Simulation summary

At the r2SCAN+rVV10 level, Pt2SnBi3 in R-3 shows a bulk modulus of 98 GPa.

According to Eliashberg theory (on r2SCAN's linear response, with PBEsol's spin-orbit correction), TiTaAl6 intermetallic in P4/mmm has a Sommerfeld coefficient γ in r2SCAN, with any correction for spin-orbit coupling of 5.05 mJ/(mol K²), a superconducting temperature by anisotropic Eliashberg theory in r2SCAN, with any correction for spin-orbit coupling of 0.0 K, an electron-phonon coupling λ of 0.12, a superconducting temperature by isotropic Eliashberg theory of 0.0 K, a product of λ and the phonons' mean square energy in r2SCAN, with any correction for spin-orbit coupling of 126 meV² and a logarithmic mean energy of the phonons that couple in r2SCAN, with any correction for spin-orbit coupling of 28.6 meV.

According to DFT (r2SCAN), TiCuGa2 intermetallic in P4/mmm has a magnetic moment of 0.0 μB per atom.

At the Meep, on r2SCAN+U with the gap of HSE06 level, rhodochrosite (MnCO3) shows a wire-grid extinction ratio at 365 nm of 0.0 dB and a wire-grid transmittance at 365 nm of 96 %.

According to r2SCAN+rVV10, PmMgIn2 intermetallic in Fm-3m has a shear modulus of 11 GPa and a Young's modulus of 32 GPa.

At the phonons at Γ and the response to a field (r2SCAN+rVV10) level, zinc-blende AlAs in F-43m shows a static permittivity, as AMSET was given it of 10.2 and a polar phonon's effective energy of 50 meV.

According to hybrid DFT (HSE06), the dysprosium indium oxide DyInO3 in Pnma has a density of 8.40 g/cm³ and an energy above competing phases of 53 meV/atom.

According to DFT (r2SCAN), the (010) surface of Ca3MoO6 in P21/c has a surface energy of 1.0 J/m².